Calculated properties

Calculations on the (110) facet of SiO₂ (C222₁, No. 20) (12.9 Å film) with DFT-LDA yield an E_vac − E_CBM of 4.9 eV. Experiment gives SiO2 (amorphous) an electron affinity of 0.9 eV (298 K).